Calculated properties

| Formula | Space group | Case | Theory | Remark | Highest zone-center phonon [cm⁻¹] |
|---|---|---|---|---|---|
| Ti2MgO4 | No. 227 | (110)-plane biaxial strain: +1% | GGA-PBEsol | without LO-TO splitting | 637 |